Computed values

bis(ethylcyclopentadienyl)ruthenium(II) on the clean Ti(0001) surface (intact molecule, surface coverage 0.84 nm^-2) was studied in rev-vdW-DF2 (remark: the program warned about an electronic state; partly dissociated, with a bond stretched by over 18%; at best metastable, as a reacted form is lower in r2SCAN+rVV10), where its shortest bond from adsorbate Ru to surface Ti equals 2.33 angstrom.